Task: estimate the r2SCAN+rVV10 with HSE06 band edges result for Si3N4(10-10) (P31c) on Gd2O3(110) (Ia-3) (remark: 4f levels left out).
Answer: VBO (Si3N4 relative to Gd2O3) 1.69 eV and CBO (Si3N4 relative to Gd2O3) 2.44 eV